{"compound": "clean Mo(110) surface", "system": "surface Mo atom (bonded to 10 Mo, and to Cl of the adsorbate; level with the adsorbate-free surface's top heavy atom; one of 6 alike) beside the adsorbed product of the step MoOCl4 → MoOCl3* + Cl*, surface coverage 0.89 nm⁻²", "method": "PBEsol ΔSCF on r2SCAN+rVV10 geometries", "remark": "its lab check passed, but had no case like this; the product may have lower forms", "Fermi-referenced Mo 3d5/2 XPS binding energy calibrated to a single measured peak [eV]": 227.74, "EB(Mo 3d5/2) − EB(substrate Mo 3d5/2) [eV]": -0.16}